Formula, Symmetry, Functional, Result
IrRh5Al8, P2/m, r2SCAN, mean Ir–neighbor distance (11 nearest neighbors) 2.694 Å; mean Rh–neighbor distance (11 nearest neighbors) 2.663 Å
orthorhombic Nb₂CoIr, No. 31, r2SCAN, mean Ir–neighbor distance (11 nearest neighbors) 2.733 Å